Computed values

We ran r²SCAN+rVV10 on an Al atom (bonded to H and 2 C, and to 2 Ru of the surface) of intact adsorbed AlHMe2 on H/Ru(0001) (1 ML, fcc hollow) (coverage 0.99 per nm²) (remark: a bond of the surface opens) and found that its length of the Al–H bond is 1.81 Å, its d_min(Al–C) is 1.96 Å, its Al-C bond length (max) is 1.97 Å, its distance from Al to the nearest surface Ru atom is 2.70 Å, its distance from Al to the farthest surface Ru atom bonded to it is 2.90 Å and its height relative to the topmost heavy atom of the surface before adsorption is 2.5 Å.
When a surface Al atom (bonded to H and 3 N; 0.1 Å above the adsorbate-free surface's top heavy atom) beside reacted GeH4 (split into GeH3 (on N) and H (on Al)) on clean (101̄0)-oriented AlN surface (coverage 1.08 per nm²) is calculated with r²SCAN+rVV10 (remark: other products may be lower), the length of the Al–H bond is 1.61 Å, the d_min(Al–N) is 1.88 Å and the Al-N bond length (max) is 1.95 Å.